* hydroxylated monoclinic HfO₂(001) surface (7.6 bridging OH/nm²), C atom (in C9H24HfN3; bonded to 3 H and C; one of 3 alike) of the adsorbed product of the step O-H* + Hf(NEtMe)4 → O-Hf(NEtMe)3* + HNEtMe, surface coverage 0.95 nm⁻²: PBEsol ΔSCF on r²SCAN+rVV10 geometries (remark: its lab check passed, but had no case like this; the product may have lower forms) C 1s core-level binding energy (CLBE, from the surface's pre-adsorption vacuum level, aligned to one measured peak) 289.68 eV
* diamond cubic Si [Fd-3m], vacancy of Si next to interstitial Cl, in its lowest form at each charge: DFT-HSE06 (remark: the spin is unsure) E_f(strained) − E_f(unstrained) for q = +1 at EF = E_VBM, hydrostatic ΔV/V0 = -1.5% 99 meV, E_f(strained) − E_f(unstrained) for q = +1 at EF = E_VBM, hydrostatic ΔV/V0 = +1.5% -102 meV, strain-induced change in formation energy of the defect in charge state +1 with the Fermi level at the valence band maximum, most favourable orientation, (001) biaxial strain of -2% 87 meV, strain-induced change in formation energy of the defect in charge state +1 with the Fermi level at the valence band maximum, most favourable orientation, (001) biaxial strain of +2% -96 meV, strain-induced shift in formation energy for the lowest-energy defect orientation, uniaxial stress along [110], -1% strain, q = +1, EF = E_VBM 56 meV, strain-induced shift in formation energy for the lowest-energy defect orientation, uniaxial stress along [110], +1% strain, q = +1, EF = E_VBM -20 meV
* In₂S₃ (monolayer, structure type α-In₂Se₃), at -1% biaxial strain, uniform polarization reversal at fixed lattice, starting with the fourfold metal below and sixfold above, s is the path length over all atoms: r²SCAN+rVV10 (remark: not checked against measurements) change in electrostatic potential from the vacuum below to the vacuum above at s = 0.38 Å along the path -1.62 V, change in electrostatic potential from the vacuum below to the vacuum above at s = 0.68 Å along the path -1.53 V, change in electrostatic potential from the vacuum below to the vacuum above at s = 0.99 Å along the path -1.37 V, change in electrostatic potential from the vacuum below to the vacuum above at s = 1.4 Å along the path -1.08 V, change in electrostatic potential from the vacuum below to the vacuum above at s = 1.95 Å along the path -0.53 V, change in electrostatic potential from the vacuum below to the vacuum above at s = 2.39 Å along the path -0.02 V
* dissociation of adsorbed OH into adsorbed H and adsorbed O on the Si-terminated (111) surface of C54 TiSi₂: harmonic transition-state theory on optB88-vdW//rev-vdW-DF2 (remark: the same calculation in rev-vdW-DF2 missed its lab check on barriers) log10 of the forward rate constant in s⁻¹ at 200 °C 7.0, log10 of the forward rate constant in s⁻¹ at 300 °C 8.0, log10 of the forward rate constant in s⁻¹ at 400 °C 8.8, log₁₀(k_−1/s⁻¹), reverse step, per site with θ = 1 for each reacting adsorbate, T = 300 °C 2.3
* gas-phase dissociation RuCpMe(CO) → RuMe(CO) + Cp: B2GP-PLYP-D3(BJ)//ωB97X-D3(BJ) (remark: not checked against measurements) bond cleavage energy at 0 K 4.02 eV
* substitutional W on the Al site at the Σ5(310)[001] symmetric tilt grain boundary of CsCl-type RuAl, solute coverage 1.18 atoms/nm²: PBEsol + Landauer transport (remark: the same calculation in r2SCAN missed its lab check on pure metals' clean boundaries; the solute hardly binds there; the solute's site lies off the boundary plane; may not be converged) solute-induced increase in specific grain boundary resistance 0.040 fΩ m², RA 2.29 fΩ m², mean reflection coefficient for electrons 75.0 %, Landauer conductance per unit cross-sectional area 0.3277 ×10¹⁵ S/m²
* an O vacancy in amorphous Ga-Zn oxide (Ga:Zn = 1:5), 150-atom sample no. 1, Fermi level at the conduction band minimum, against ½O2: HSE06 (relaxed in HSE06) (remark: a learned potential made the glass; not checked against measurements) formation energy at the most stable site in charge state 0 2.95 eV
* Ni(CO)₄_ad on the NiAl(110) facet terminated by both Al and Ni and already bearing CH₃ at a surface density of 5.3 nm⁻², cell cross-section 0.94 nm^2: optB88-vdW//rev-vdW-DF2 (remark: the same calculation in rev-vdW-DF2 missed its lab check on clean surfaces; the layer rearranges into a lower form than its reference) E_ads (negative if bound) -0.62 eV
* bixbyite In2O3 [Ia-3], S on O's site, charge +3, spin 1/2, about C1 symmetry, nucleus: O with 4 In at 2.20 to 2.26 Å, 2.78 Å from the atom with the most spin: r²SCAN on HSE06 geometries (remark: this charge is never the stable one) eQV_zz/h at the ¹⁷O nucleus -1.99 MHz, net spin within the atom's Voronoi cell 0.135 electrons
* gas-phase reaction ZrCl4(C2H4) → ZrCl4 + C2H4: PBE0-D3(BJ) Zr-C bond length to the leaving ligand in the reactant 3.103 Å, total Wiberg-Mayer bond order to the leaving ligand 0.16, Σq_Bader over the atoms of the leaving ligand, reactant state 0.04 e, vertical electronic dissociation energy (unrelaxed fragments) 47 kJ/mol
* gaseous InH2(OH), name: dihydrido(hydroxo)indium: ωB97M-V without VV10//ωB97X-D3(BJ) (remark: not checked against measurements) static electronic polarizability (αxx + αyy + αzz)/3 6.26 Å^3
* O vacancy near the SiO₂/Si₃N₄ interface, 4.0 Å deep in the a-SiO₂ layer measured from interface 1, bonded to 2 Si: DFT-r2SCAN (remark: one site in one model; shallow levels aren't counted) thermodynamically stable charge state for all Fermi levels in the gap of amorphous Si₃N₄ 0.00 e
* an isolated pair of neutral Ru and W atoms, lowest electronic state found, relative to the separate atoms: scalar-relativistic MP2 (remark: not checked against measurements; lacks spin-orbit coupling, which matters here; less sure, as one determinant describes the pair poorly; far from CCSD(T), as second order isn't enough) interatomic potential at 2 Å -6.998 eV
* pristine Ru(0001) compared to a-SiO₂ with a surface OH density of 4.1 per nm², initial uptake of RuO4 after the inhibitor (dimethylamino)trimethylsilane (100 Pa; a layer with a one-molecule gap in each cell wherever it stays), P_prec = 10 Pa: transition-state theory on r²SCAN+rVV10 (no better than guessing on published processes) (remark: this method missed its lab check on sticking probabilities; first steps on ideal surfaces, not a film's selectivity; one patch of a glass that a learned potential made; the slab has a lower form; this approach missed its lab check on selectivity; uptake on Ru(0001) may be too high; uptake on SiO2 may be too high) log10 of the relative uptake rate on Ru(0001) versus SiO₂ at 150 °C 13.8, log10 of the relative uptake rate on Ru(0001) versus SiO₂ at 250 °C 11.9
* gas-phase dissociative ionization e⁻ + NiCl2(py) → NiCl2⁺ + pyridine + 2 e⁻, py: pyridine: ωB97M-V//ωB97X-D3(BJ) (remark: not checked against measurements; a ground state's spin is unsure; spin-contaminated) reaction threshold energy from thermochemistry at 0 K 12.77 eV
* gaseous SiHF2Br⁻, doublet, anion of: bromodifluorosilane: ωB97X-D3(BJ) d(Si–H) 1.498 Å, shortest centre–ligand Si–F bond distance 1.636 Å, longest center-to-ligand Si–F distance 1.676 Å, d(Si–Br) 2.571 Å, smallest Br–Si–F valence angle 93 deg, maximum Br-Si-F angle 163 deg
* scandium interstitial in amorphous InGaZnO₄, +3 charge state, average over supercells: PBEsol on r²SCAN geometries (remark: not checked against measurements; a learned potential made the glass; a lower path may be missing) overall barrier to travel 10 Å from the most stable position 2.88 eV
* vanadium trialuminide (Al₃V) [I4/mmm], Alᵢ center, D0_22 structure: DFT-r2SCAN (remark: not checked against measurements; uses lower magnetic states in which it wasn't relaxed) effective defect formation energy in the stoichiometric compound at 300 °C 5.13 eV
* [RuO(H₂O)₅]²⁺ in aqueous solution, six-coordinate octahedral, total spin 1: ωB97M-V/SMD//B3LYP-D4 with 12 explicit outer waters average summed intrinsic atomic orbital charge of the outer-sphere waters 0.77 e
* amorphous SiO_x (x = 1.5) in a supercell of composition Si₄₄O₆₆, reaction Si-O + HF → Si-F + H-O of one molecule with one Si-O bond, single typical bond, r = 1.63 Å, nearest neighbors 3 O + 1 Si for the attacked Si and 2 Si for the leaving O, θ(Si–O–Si) = 137°: r²SCAN on r²SCAN+rVV10 geometries (remark: the same calculation in r2SCAN+rVV10 missed its lab check on reaction energies; the glass is a bond-switching model) reaction energy relative to the gas-phase molecule and the pristine glass (negative = exothermic) 0.48 eV
* 2H-aluminium nitride, Zn(Al)-Hᵢ associate, lowest formation energy configuration for each q: DD-r²SCAN (remark: the pair may not be bound; not checked against measurements) algebraically smallest eigenvalue of Pij, the elastic dipole tensor, in the -2 charge state with EF at the valence-band edge (positive if the crystal expands) 2.4 eV, elastic dipole tensor, middle principal component, q = -2, EF at VBM, positive if the defect expands the lattice 17.1 eV, P1 in the -2 charge state for EF = Ev (elastic dipole principal values ordered P1 ≥ P2 ≥ P3, positive for dilatation of the crystal) 17.5 eV
* Ge-doped rutile TiO₂ (5 Ge replacing Ti in 8 formula units), one quasi-random cell, stress-free, space group Immm, the ideal rutile cell's axes a ≤ b: PBEsol on r²SCAN+rVV10 geometries (remark: this method missed its lab check) high-frequency dielectric constant along a 5.36, high-frequency dielectric constant along b 5.36, high-frequency dielectric constant along c 6.12
* bare W(110) slab, methoxo(methyl)bis(methylcyclopentadienyl)hafnium adsorbed on a full inhibitor layer of ethanol (bound by EtOH → C2H5O* + ½ H2; 6.7 per nm²), cell footprint 1.48 nm², gas pressure set to 10 Pa: transition-state theory on r²SCAN+rVV10 (remark: not checked against measurements; with estimated vibrations) log10 θeq of the intact molecule at 250 °C, neglecting reactions -8.9
* amorphous 10:1:1 indium-gallium-zinc oxide, O atom (bonded to 3 In at 2.06 to 2.18 Å), defect-free, melt-quenched sample 3: r²SCAN with semicore states (remark: such values missed their lab check; a learned potential made the glass; the sign means little, as η is near 1) C_Q(¹⁷O) 4.50 MHz
* a free-standing (110) film of 4 cation layers cut from rutile (P42/mnm) TiO2, 2×1 cell, with 2 H2O taken up on each face per 38 Å² cell: one-shot HSE06 on r²SCAN+rVV10 orbitals and geometries (remark: not checked against measurements; these methods wrongly put other TiO2 phases below rutile) formation energy from bulk rutile (P42/mnm) and free H₂O molecules at 0 K -54.3 meV per cation
* amorphous In-Ga-Zn oxide (In:Ga:Zn = 4:2:3), Zn atom (neighbours O at 1.94, 1.96 and 2.24 Å; H at 1.61 Å; nearest metal Zn at 2.57 Å; 1.61 Å from the defect) at interstitial H (charge -1; as H on metal; nearest metals Zn at 1.6 Å, Zn at 2.0 Å, Ga at 2.5 Å, In at 3.2 Å and In at 3.2 Å): DFT-r2SCAN (remark: such values missed their lab check; a learned potential made the glass; usually not the lowest form at this charge) ⁶⁷Zn NMR quadrupolar coupling parameter C_Q 33.2 MHz, electric-field-gradient (EFG) asymmetry η 0.64
* otherwise H-terminated Ge(001)-2×1, band of the symmetric Si-H stretch of SiH3 bonded to Ge (2 modes per cell) at the reacting site after the step Si2H6(g) → SiH3* + SiH3* (at the two atoms of one dimer (bare Ge and bare Ge)), supercell cross-section 2.6 nm²: DFT-PBEsol (remark: not checked against measurements; the product may have lower forms; rough, from few k-points) IIR per cell (in-plane, x + y) 73 km/mol
* 4H-carborundum, Tiᵢ center, 4H polytype, charge +3, spin 1/2, about Cs symmetry, nucleus: Si with 4 C at 1.77 to 2.04 Å and 1 Ti at 2.31 Å, 2.31 Å from the atom with the most spin, mean of 2 alike: PBEsol on HSE06 geometries (remark: a mean over unlike nuclei or directions; the isotropic part lacks core polarization) ²⁹Si a_iso 3.07 MHz, anisotropic HF interaction constant b for ²⁹Si (defined by A∥ = a + 2b) -1.35 MHz
* a-Al₂O₃ on a-SiO₂, O atom (bonded to 3 Al at 1.74 to 1.92 Å; 1.0 Å into the amorphous Al2O3 from the interface) in a stack: HSE06 ΔSCF (remark: atoms' shifts narrowly missed their lab check; one small model of the interface) O 1s binding energy shift relative to the average inside the amorphous Al₂O₃ -0.21 eV
* zirconium mononitride (ZrN) [Fm3̄m], oxygen atoms randomly occupying nitrogen lattice sites, N-site fraction 6%, overall site fraction 2.9/100, no phonons, direction-averaged: LDA + Kubo-Greenwood on PBEsol geometries (remark: not checked against measurements) residual (zero-temperature) resistivity 7.9 micro-ohm cm, specific residual resistivity of the defects ρ0/c 2.7 μΩ cm per % of sites
* the reaction Ru(EtCp)2* → Ru(cyclo[C(CH2CH3)CCHCHCH])(EtCp)* + H* on Ru(10-15): optB88-vdW//rev-vdW-DF2 (remark: the same calculation in rev-vdW-DF2 missed its lab check; the barrier may be too low, as DFT didn't follow the whole path) forward activation barrier from the adsorbed reactant 0.45 eV, apparent activation barrier, referenced to the gas-phase reactant -2.41 eV
* asymmetric 52.2° grain boundary (3 -4 0)/(2 -11 10) (Σ75) in fcc Al: PBEsol + Landauer transport (remark: the same calculation in r2SCAN missed its lab check) RA 0.382 fΩ m², mean electron reflectance with the (3 4̄ 0) grain as the incident side 35.8 %, mean electron reflectance with the (2 1̄1 10) grain as the incident side 35.6 %, Landauer conductance per unit cross-sectional area 0.9338 ×10¹⁵ S/m²